Calculated properties

an O vacancy with added F near the interface of orthorhombic Hf0.5Zr0.5O2(100) on amorphous SiO2, 1.8 Å into the orthorhombic Hf0.5Zr0.5O2 from interface 2 by r²SCAN (remark: one site in one model; shallow levels aren't counted) -> stable charge across the gap of orthorhombic Hf0.5Zr0.5O2 1 e